α-quartz silicon(IV) oxide [P3_221, no. 154], nitrogen substituting for oxygen next to tin substituting for silicon, charge -1, C1 symmetry, atom: the defect's N, with 1 Si and 1 Sn as neighbours
functional: HSE06 at r2SCAN's lattice
highest local vibrational mode (LVM) frequency with only this atom allowed to move: 1025 cm⁻¹

4H-carborundum [P6_3mc, no. 186], aluminum substituting for silicon next to a carbon interstitial, 4H polytype, charge -1, Cs symmetry, atom: the defect's C, with 1 C, 2 Si and 1 Al as neighbours
functional: r2SCAN meta-GGA
highest local vibrational mode (LVM) frequency with only this atom allowed to move: 1205 cm⁻¹
ν̃_E (intermediate-stiffness axis, all other atoms fixed): 694 cm⁻¹
lowest principal Einstein frequency of the atom with the rest of the lattice held fixed: 536 cm⁻¹

monoclinic HfO2 [P21/c], F on O's site, charge +1, at a 3-fold site of O, C1 symmetry, atom: the defect's F, with 3 Hf and 2 O as neighbours
functional: RPBE at r2SCAN's lattice
highest local vibrational mode (LVM) frequency with only this atom allowed to move: 471 cm⁻¹